Crystal & Symmetry & Theory & Reflectance (450 nm) [%] & Reflectance (550 nm) [%] & Reflectance (633 nm) [%] & Reflectance (650 nm) [%] \\
\hline
Ta$_{2}$NiZn$_{3}$ & P6$_{3}$/mmc, #194 & r2SCAN & 49 & 50 & 55 & 55 \\
TiNb$_{6}$Rh & Cmmm, #65 & r2SCAN & 58 & 65 & 67 & 67 \\
TiAgAl & Cmcm, #63 & r2SCAN & 53 & 56 & 56 & 56 \\
YSc$_{5}$Ir$_{6}$ & Cmmm, #65 & r2SCAN & 30 & 54 & 66 & 67 \\
SrNi$_{2}$Ga$_{5}$ & Immm, #71 & r2SCAN & 47 & 57 & 63 & 63 \\
Y$_{4}$PdIn$_{3}$ & P4/mmm, #123 & r2SCAN & 56 & 53 & 51 & 51 \\
Ti3Fe2Sn3 & P-62m & r2SCAN & 51 & 54 & 54 & 56 \\
Mg5CuAu4 & P4/mmm & r2SCAN & 87 & 87 & 86 & 86 \\